Simulation summary

We ran HSE06+D3 on PF3 (space group Ama2) (at 8 GPa) and found that its theoretical bandgap energy is 7.24 eV. When TiSn4C5 (space group P3m1) is calculated with HSE, the theoretical bandgap energy is 1.55 eV. When Mg3Cu4Ga (space group I4/mmm) is calculated with GGA-PBEsol, the theoretical bandgap energy is 0.00 eV. We ran r²SCAN on EuMg2AgSi (space group I4mm) and found that its theoretical bandgap energy is 0.00 eV. When Hg2Ge2PAs3 (space group C2) is calculated with DFT-LDA, the theoretical bandgap energy is 0.00 eV. When a 2D form of WS2 (+1% biaxial strain in its plane) is calculated with WC, the theoretical bandgap energy is 1.76 eV. When Mg2N (space group R-3m) is calculated with r²SCAN, the theoretical bandgap energy is 0.00 eV. We ran r2SCAN+D3(BJ) on PICl6 (space group P-42_1m) (at 8 GPa) and found that its theoretical bandgap energy is 2.84 eV. We ran HSE on Pb2CdS3 (space group I4/mmm) (+1.5% biaxial strain in the (110) plane, other dimensions held) and found that its theoretical bandgap energy is 0.96 eV. When C (space group Ia-3) is calculated with WC, the theoretical bandgap energy is 2.46 eV. As measured, C (diamond, Fd-3m) has a band gap of 5.47 eV (300 K). When Nb5WC3N3 (space group P3m1) (-2.25% biaxial strain in the (10-10) plane) is calculated with r²SCAN, the theoretical bandgap energy is 0.00 eV. We ran HISS on HfZrTaTe6 (space group Cm) and found that its theoretical bandgap energy is 0.00 eV.